DFT results

Within HSE06, the (11-20) surface of LaZnSi (space group P-6m2) (10.4 Å film) is found to have a mean density of states in a window of roughly ±0.2 eV centred on EF of 0.535 states/eV per atom. Within GAM, In at the Al position in Zr3AlC2 MAX phase (1 in 6) is found to have a substitution energy of -0.32 eV. Within HSE06, VAu3(110) surface (space group P4/nmm) (4.4 Å film) (remark: doubtful: it includes the strain energy of another functional's geometry) is found to have a γ_surf of 1.11 J/m². A neutral Cu monovacancy (7-fold site) in AgCu8Se6 (space group R-3) (30-atom cell, from the pure elements) was studied in HSE06 (remark: doubtful: it includes the strain energy of another functional's geometry), where its formation energy E_f equals 0.60 eV. ordered Al0.75Ga0.25P0.5As0.5 (space group P-1) was studied in HSE06, where its V/N equals 22.3 A^3/atom. Cu4CaCdSi2Te8 (space group Amm2) was studied in PBEsol, where its conduction-band effective mass equals 0.07 m0. Ta4RhCo (space group P4/mcc) was studied in PET-OMat-S (machine-learned potential), where its bulk modulus B equals 217 GPa. Within PET-OMat-S (machine-learned potential), Ni2Cu2Al3 (space group R3m) is found to have a minimum optical phonon frequency ω_min at the Γ point (imaginary modes negative) of 62.20 1/cm. Mn at the Ni position in Sc3Ru2Ni (space group P4/mmm) (1 in 4) was studied in HISS, where its mean density of states in a window of roughly ±0.4 eV centred on EF equals 0.362 states/eV per atom, its near-EF spin polarization equals -3.99 %, its net μ_spin per cell equals 3.827 Bohr magnetons and its maximum local spin moment equals 4.232 Bohr magnetons. Within PBEsol, a free-standing 2D crystal of MoVS4 is found to have a workfunction of 6.00 eV. Mg2Hg2PbGe3As8 (space group C2) was studied in HSE06 (remark: doubtful: it includes the strain energy of another functional's geometry), where its enthalpy of mixing ΔH_mix from the I-4 end members MgHgPb2As4 and MgHgGe2As4 equals 11.45 meV atom⁻¹. A neutral Co monovacancy in RhCo2Al4 (space group R-3m) (28-atom cell, from the pure elements) was studied in BEEF-vdW (remark: doubtful: it includes the strain energy of another functional's geometry), where its formation energy E_f equals 0.95 eV. The (10-11) surface of Ni3Sn4 (space group R-3m) (10.5 Å film) was studied in PBEsol, where its calculated band gap Eg equals 0.00 eV. Experiment gives bulk Ni3Sn4 (C2/m) a band gap of 0 eV (metallic, no gap). Cu at the Te position (site 1 of 5) in Ga7Te10 (space group R32) (1 in 20) was studied in HSE06 (remark: doubtful: it includes the strain energy of another functional's geometry), where its substitution energy equals 3.48 eV. Within r²SCAN, ordered TiAuAl0.25In0.75 (space group Imm2) is found to have a Debye temperature (elastic) of 276.2 K. Within PBEsol, YAuO2(10-10) surface (space group P6_3/mmc) (6.1 Å film) is found to have a calculated minimum direct band gap of 2.772 eV. A neutral Cu-on-Pd antisite (5-fold site) in La2Pd3CuAl4 (space group P-4m2) (30-atom cell) was studied in r²SCAN, where its mean outward displacement of first-shell atoms from the defect site equals -0.076 Å and its maximum host-atom displacement equals 0.106 Å. Fe3As(10-10) surface (space group P6_3/mmc) (4.3 Å film) was studied in optB86b-vdW (remark: doubtful: it includes the strain energy of another functional's geometry), where its γ_surf equals 1.17 J/m². Tl substituting for Hg in MgHgZnSe3 (space group P3m1) (1 in 4) was studied in PBEsol+D3(BJ) (remark: doubtful: the moment doesn't fit the electron count, so bands are partly filled on this k-mesh), where its net μ_spin per cell equals 0.554 Bohr magnetons and its maximum local spin moment equals 0.098 Bohr magnetons. Bi at the Sn position (site 2 of 4) in Au6CuInSn8 (space group P-3m1) (1 in 24) was studied in LDA (remark: doubtful), where its mean density of states in a window of roughly ±0.4 eV centred on EF equals 0.363 states/eV per atom. Zn at the Ni position (4-fold site) in Sr2PtNi3Ge4 (space group C222) (1 in 9) was studied in SG4, where its mean density of states in a window of roughly ±0.4 eV centred on EF equals 0.528 states/eV per atom. Within LDA, Ta4Mo3 (space group C2/m) is found to have a mean density of states in a window of roughly ±0.2 eV centred on EF of 0.699 states/eV per atom. Bi substituting for Pd in Pd3In (space group Pm-3m) (1 in 24) was studied in PET-OMat-S (machine-learned potential), where its substitution energy equals 0.07 eV. SrBi2ZrO6 (space group R3) was studied in PBEsol (remark: doubtful: two programs disagree under PBEsol), where its Debye temperature (elastic) equals 233.7 K.